Computed values

silver indium ditelluride (space group I-42d, no. 122) / r2SCAN+rVV10 / field gradient Vzz (Ag) 1.10 ×10²¹ V/m² / field gradient's asymmetry (Ag) 0.00 / field gradient Vzz (In) -0.069 ×10²¹ V/m² / field gradient's asymmetry (In) 0.00 / quadrupole coupling size (In) 1.28 MHz / highest NQR line (In) 0.213 MHz
KO2 (space group C2/c) / r²SCAN / field gradient Vzz (K) -3.38 ×10²¹ V/m² / field gradient's asymmetry (K) 0.60 / quadrupole coupling size (K) 4.93 MHz / highest NQR line (K) 2.61 MHz / field gradient Vzz (O) -24.9 ×10²¹ V/m² / field gradient's asymmetry (O) 0.85